Computed values

Crystal  Space group  Case  Theory  Remark  Result  lab value
Al$_{5}$Ni$_{4}$Co(110) surface  P4/mmm  8.0 Å film  PBEsol  -  density of states within about 0.2 eV of the Fermi level 0.546 states/eV per atom  -
NiZnAl4  I422  -  r²SCAN+rVV10  -  density of states within about 0.2 eV of the Fermi level 0.330 states/eV per atom  -
TaSi(0001) surface  P6$_{3}$/mmc  14.8 Å film  PBEsol  doubtful  density of states within about 0.2 eV of the Fermi level 0.615 states/eV per atom  -
ZrN (zirconium nitride)  -  thin film exposing the (10-10) face, about 8 Å thick  PBEsol  -  density of states within about 0.2 eV of the Fermi level 0.394 states/eV per atom  -
CoPt  R-3m  -  LDA  -  density of states within about 0.2 eV of the Fermi level 1.045 states/eV per atom; mean Fermi velocity 4.003 10⁵ m/s; spin polarisation near the Fermi level -60.93 %; largest spin moment on one atom 1.827 μB  CoPt (CuAuI type, P4/mmm): ordered moment = 1.6 μB (for Co, atomically ordered)
CsCl-type HgLa(110) surface  Pm-3m  8.3 Å film  PBE  -  density of states within about 0.2 eV of the Fermi level 1.240 states/eV per atom  -
PtSi (platinum silicide)  -  thin film exposing the (100) face, about 11 Å thick, with Ge for the outermost Si  PW91  -  density of states within about 0.2 eV of the Fermi level 0.316 states/eV per atom  -
VNb$_{2}$ScB$_{4}$(010) surface  Amm2  8.3 Å film  PBE  -  density of states within about 0.2 eV of the Fermi level 0.707 states/eV per atom  -